We ran r²SCAN on r²SCAN+rVV10 geometries on a C atom (bonded to 3 H and C; one of 4 alike) of intact adsorbed Hf(OEt)4 on amorphous SiO$_{2}$ surface at a coverage of 4.1 Si-CH$_{3}$ groups per nm² (coverage 0.34 per nm²) (remark: one small patch, and a learned potential made the glass) and found that its ground-state Bader charge of C is 0.01 e, its Bader charge on core-ionised C, counting the hole's positive charge is -1.10 e, its adsorbate Bader electron gain in the core-hole state (overstates charge transfer) is 0.04 and its initial-state C 1s CLS range over like atoms (max − min) is 0.08 eV.